Ta₁₇NiB₁₂ (Amm2, orthorhombic) by GGA-PBEsol -> density of states N(E) averaged over approximately EF ± 0.4 eV 0.368 states/eV per atom
V₂Pt₂SSe₇ (Pm, monoclinic), substitutional Te on the Se site (site 2 of 7), 1 in 14 by r2SCAN meta-GGA (remark: doubtful: the average over energy may be far from the value at the Fermi level itself, and can even change the other way) -> density of states N(E) averaged over approximately EF ± 0.4 eV 0.271 states/eV per atom
FeNi₄Zn₃ (P4/mmm, tetragonal) by LDA (VWN) -> density of states N(E) averaged over approximately EF ± 0.4 eV 0.580 states/eV per atom, spin polarization P close to the Fermi level -29.09 %, highest spin magnetic moment among all atomic sites 2.592 μ_B
Zr₃C₂S (P6₃/mmc, hexagonal), neutral Zr-site vacancy (3-fold site), 48-atom cell by r2SCAN meta-GGA -> density of states N(E) averaged over approximately EF ± 0.4 eV 0.199 states/eV per atom
A15 Cr₃Si, substitutional Co on the Cr site, 1 in 24 by revTPSS -> density of states N(E) averaged over approximately EF ± 0.4 eV 0.766 states/eV per atom
Sc6Ru5Ge (Immm), neutral Ge-on-Ru antisite (site 3 of 3), 24-atom cell by GGA-PBEsol -> density of states N(E) averaged over approximately EF ± 0.4 eV 0.430 states/eV per atom
IrCuAl₆ (P4/mmm, tetragonal) by HSE06 hybrid DFT -> density of states N(E) averaged over approximately EF ± 0.4 eV 0.338 states/eV per atom
Ca8La2Y6Te15S (Cm) by r2SCAN meta-GGA -> density of states N(E) averaged over approximately EF ± 0.4 eV 0.429 states/eV per atom